Calculations on Mg4ZrN4 in P-1 with HSE06 yield a calculated band gap of 2.41 eV.

With r²SCAN+rVV10, we obtain for In₄GeP₄F₂₄Cl₂ in C2, No. 5 a calculated band gap of 4.42 eV.